Crystal  Symmetry  Case  Functional  Result
CaVO3  R3c  fixed CaNbO3 cell  PBEsol  computed Eg 0.00 eV
BeCdSe2  Cm  -2.25% biaxial strain in the (010) plane, other dimensions held  PBE0  computed Eg 3.41 eV
Hf3Zr  Cmmm  -  HSE06  computed Eg 0.00 eV
Pb3TeSe8  R-3m  -  HSE06  N(E) within ~0.4 eV of EF 0.390 states/eV per atom